- Li3GaP2 (lithium gallium phosphide) [Ibam]: DFT (r2SCAN) gallium 4s occupation number per atom 1.0, VBM-referenced center of mass of the occupied Ga 4s partial DOS -7.29 eV, gallium 4p occupation number per atom 2.0, phosphorus 3p occupation number per atom 4.3, VBM-referenced center of mass of the occupied P 3p partial DOS -2.09 eV
- intermetallic CaLa3Bi4 [Pm-3m]: r2SCAN+rVV10 lanthanum 5d occupation number per atom 2.0, lanthanum 4f occupation number per atom 0.2, occupied La 4f band center relative to the Fermi level -0.68 eV, bismuth 6s occupation number per atom 1.7, occupied Bi 6s band center relative to the Fermi level -9.74 eV, bismuth 6p occupation number per atom 4.0
- intermetallic Y5RuIr2 [Pbam]: DFT (r2SCAN) yttrium 4d occupation number per atom 2.0, occupied Y 4d band center relative to the Fermi level -2.19 eV, ruthenium 4d occupation number per atom 7.6, occupied Ru 4d band center relative to the Fermi level -1.91 eV, iridium 5d occupation number per atom 8.2, occupied Ir 5d band center relative to the Fermi level -2.34 eV
- CuTe3 (copper telluride) [R-3m]: r2SCAN+rVV10 copper 3d occupation number per atom 9.7, occupied Cu 3d band center relative to the Fermi level -3.22 eV, tellurium 5s occupation number per atom 1.9, occupied Te 5s band center relative to the Fermi level -11.52 eV, tellurium 5p occupation number per atom 4.1, occupied Te 5p band center relative to the Fermi level -3.34 eV
- La4GePS2 [P2/m]: r2SCAN+rVV10 lanthanum 5d occupation number per atom 2.0, lanthanum 4f occupation number per atom 0.2, occupied La 4f band center relative to the Fermi level -2.14 eV, germanium 4s occupation number per atom 1.3, occupied Ge 4s band center relative to the Fermi level -7.54 eV, germanium 4p occupation number per atom 3.0
- YNb3(PO4)6 [R3]: DFT (r2SCAN) oxygen 2p occupation number per atom 5.0, VBM-referenced center of mass of the occupied O 2p partial DOS -2.75 eV
- Zr6CoRh2 [Amm2]: DFT (r2SCAN) zirconium 4d occupation number per atom 3.1, occupied Zr 4d band center relative to the Fermi level -2.02 eV, cobalt 3d occupation number per atom 7.9, occupied Co 3d band center relative to the Fermi level -2.30 eV, rhodium 4d occupation number per atom 8.3, occupied Rh 4d band center relative to the Fermi level -3.05 eV
- ThZnGe2 (thorium zinc germanide) [I4/mmm]: DFT (r2SCAN) germanium 4s occupation number per atom 1.4, occupied Ge 4s band center relative to the Fermi level -8.37 eV, germanium 4p occupation number per atom 3.0, occupied Ge 4p band center relative to the Fermi level -2.58 eV
- DyTiO3Cl [C2/m]: DFT (r2SCAN) dysprosium 5d occupation number per atom 1.2, VBM-referenced center of mass of the occupied Dy 5d partial DOS -2.30 eV, titanium 3d occupation number per atom 1.9, VBM-referenced center of mass of the occupied Ti 3d partial DOS -2.73 eV, oxygen 2p occupation number per atom 4.9, VBM-referenced center of mass of the occupied O 2p partial DOS -1.82 eV
- NiRuSb6 (nickel ruthenium antimonide) [C2/m]: DFT (r2SCAN) antimony 5p occupation number per atom 3.2, occupied Sb 5p band center relative to the Fermi level -3.03 eV
- RhSi (rhodium monosilicide) [P21/c]: DFT (r2SCAN) rhodium 4d occupation number per atom 8.4, occupied Rh 4d band center relative to the Fermi level -3.77 eV, silicon 3p occupation number per atom 2.6, occupied Si 3p band center relative to the Fermi level -5.12 eV
- Pt4Ga3Ge [Pm]: DFT (r2SCAN) platinum 5d occupation number per atom 8.9, occupied Pt 5d band center relative to the Fermi level -3.76 eV, gallium 4s occupation number per atom 1.2, occupied Ga 4s band center relative to the Fermi level -6.90 eV, gallium 4p occupation number per atom 2.1, occupied Ga 4p band center relative to the Fermi level -4.06 eV
- Y6SnSb2 (yttrium tin antimonide) [P-62m]: r2SCAN+rVV10 antimony 5s occupation number per atom 1.5, occupied Sb 5s band center relative to the Fermi level -9.88 eV, antimony 5p occupation number per atom 3.8, occupied Sb 5p band center relative to the Fermi level -3.15 eV
- intermetallic YAgGa [Imm2]: DFT (r2SCAN) yttrium 4d occupation number per atom 2.0, occupied Y 4d band center relative to the Fermi level -2.36 eV, silver 4d occupation number per atom 9.7, occupied Ag 4d band center relative to the Fermi level -5.45 eV, gallium 4s occupation number per atom 1.2, occupied Ga 4s band center relative to the Fermi level -6.64 eV
- MgMn4S8 (magnesium manganese sulfide) [F-43m]: DFT (r2SCAN) manganese 3d occupation number per atom 5.2, occupied Mn 3d band center relative to the Fermi level -3.90 eV, sulfur 3p occupation number per atom 4.8, occupied S 3p band center relative to the Fermi level -3.54 eV
- AgZnF4 [P21/c]: DFT (r2SCAN) silver 4d occupation number per atom 9.3, VBM-referenced center of mass of the occupied Ag 4d partial DOS -2.29 eV, zinc 3d occupation number per atom 9.9, VBM-referenced center of mass of the occupied Zn 3d partial DOS -3.56 eV, fluorine 2p occupation number per atom 5.7, VBM-referenced center of mass of the occupied F 2p partial DOS -3.29 eV
- SrCuF4 (strontium copper fluoride) [I4/mcm]: DFT (r2SCAN) copper 3d occupation number per atom 9.1, VBM-referenced center of mass of the occupied Cu 3d partial DOS -1.30 eV, fluorine 2p occupation number per atom 5.7, VBM-referenced center of mass of the occupied F 2p partial DOS -3.04 eV
- RbH2SBr [Pmma]: r2SCAN+rVV10 rubidium 4p occupation number per atom 6.0, VBM-referenced center of mass of the occupied Rb 4p partial DOS -9.13 eV, hydrogen 1s occupation number per atom 0.6, VBM-referenced center of mass of the occupied H 1s partial DOS -4.75 eV, sulfur 3p occupation number per atom 4.5, bromine 4p occupation number per atom 5.7
- CuAu-ordered GaAlN2 [P-4m2]: DFT (r2SCAN) gallium 4s occupation number per atom 0.7, VBM-referenced center of mass of the occupied Ga 4s partial DOS -6.96 eV, gallium 4p occupation number per atom 1.0, VBM-referenced center of mass of the occupied Ga 4p partial DOS -2.90 eV, aluminum 3p occupation number per atom 0.8, VBM-referenced center of mass of the occupied Al 3p partial DOS -3.04 eV
- Sc2Cl3 (scandium sesquichloride) [C2/m]: r2SCAN+rVV10 scandium 3d occupation number per atom 1.7, VBM-referenced center of mass of the occupied Sc 3d partial DOS -2.23 eV, chlorine 3p occupation number per atom 5.4, VBM-referenced center of mass of the occupied Cl 3p partial DOS -5.50 eV
- Na3P4 (sodium phosphide) [R-3c]: DFT (r2SCAN) phosphorus 3p occupation number per atom 3.8, VBM-referenced center of mass of the occupied P 3p partial DOS -3.10 eV
- Cs3Bi2PuTe6 (cesium bismuth plutonium telluride) [C2/m]: r2SCAN+rVV10 cesium 5p occupation number per atom 6.0, VBM-referenced center of mass of the occupied Cs 5p partial DOS -8.87 eV, bismuth 6s occupation number per atom 2.0, VBM-referenced center of mass of the occupied Bi 6s partial DOS -10.51 eV, bismuth 6p occupation number per atom 2.5, plutonium 6d occupation number per atom 2.0
- CsRbTl2Br4 (cesium rubidium thallium bromide) [P2/m]: r2SCAN+rVV10 thallium 6p occupation number per atom 0.8, bromine 4p occupation number per atom 5.6, VBM-referenced center of mass of the occupied Br 4p partial DOS -1.35 eV
- YScIr2Ga4 [Amm2]: DFT (r2SCAN) gallium 4s occupation number per atom 1.1, occupied Ga 4s band center relative to the Fermi level -6.92 eV, gallium 4p occupation number per atom 2.2, occupied Ga 4p band center relative to the Fermi level -3.30 eV